| Crystal | Case | Method | Remark | Log10 of the uptake rate on W(110) over that on Si3N4 (150 °C) | Log10 of the uptake rate on W(110) over that on Si3N4 (250 °C) | Log10 of the uptake rate on W(110) over that on Si3N4 (350 °C) |
|---|---|---|---|---|---|---|
| adsorbate-free W(110) against non-crystalline Si3N4 with 4.3 NH2 and 4.3 NH per square nanometre | initial uptake of Mo(CO)6 after the inhibitor hexafluoroacetylacetone (enol) (100 Pa; a layer with a one-molecule gap in each cell wherever it stays), precursor pressure at the surface 10 Pa | transition-state theory on optB88-vdW//r²SCAN+rVV10 (no better than guessing on published processes) | r2SCAN+rVV10 missed its lab check on sticking probabilities; first steps on ideal surfaces, not a film's selectivity; one patch of a glass that a learned potential made; the slab has a lower form; this approach missed its lab check on selectivity; uptake on W(110) may be too high | 11.7 | 10.1 | 9.0 |